Ru7Ba2O18 [P-1], Co at the Ru position (site 3 of 4), 1 of 7 replaced by r2SCAN meta-GGA (remark: doubtful) -> substitution energy 0.5 eV
trinickel silicide [Pm-3m], Be at the Ni position, 1 of 24 replaced by HSE06 hybrid DFT -> substitution energy -0.7 eV
Ga5In3P2As6 [P1], Zn at the In position (site 3 of 3), 1 of 6 replaced by PET-OMAD-S (machine-learned potential) -> substitution energy 0.2 eV
yttrium tetraboride [P4/mbm], Ga at the B position (site 1 of 3), 1 of 32 replaced by DFT (PBEsol) -> substitution energy 4.8 eV
Hg2MgTe3 [Cm], Se at the Te position (next to 2 Hg and 2 Mg), 1 of 18 replaced by HSE06 hybrid DFT (remark: doubtful: it includes the strain energy of another functional's geometry) -> substitution energy -0.3 eV
Ti6CN5 [P-3m1], P at the N position (site 3 of 3), 1 of 20 replaced by HSE06 hybrid DFT -> substitution energy 4.0 eV
VCaB4 [P6/mmm], Mn at the vanadium position, 1 of 4 replaced by MACE-MPA-0 (machine-learned potential) -> substitution energy 1.1 eV
SnHfSSe3 [P2/m], Ga at the Sn position (next to 2 S and 4 Se), 1 of 4 replaced by r²SCAN-L (remark: doubtful: it includes the strain energy of another functional's geometry) -> substitution energy 0.5 eV